AlGaO3(11-20) (R3c), t_film = 4.9 Å; PBE+D3(BJ) (remark: doubtful: it includes the strain energy of another functional's geometry); surface energy: 1.9 J/m²
Hg6S3Se2Te (P3m1), P substituting for S (site 3 of 3), 16.7% P; GGA-PBE; lattice constant a: 4.350 Å; lattice constant c: 21.73 Å; mean distance from the doped site to its 4 nearest neighbours: 2.556 Å; change in volume per atom: -0.467 %
Sb4SeS2Te3 (Cm); GGA-PBE; formation energy: -0.2 eV per atom
PdSb2(001) (C2/c), t_film = 15.0 Å; GGA-PBE; calculated band gap: 0.0 eV; vs experiment: bulk PdSb2 (Pa-3): band gap 0 eV (a metal, no gap)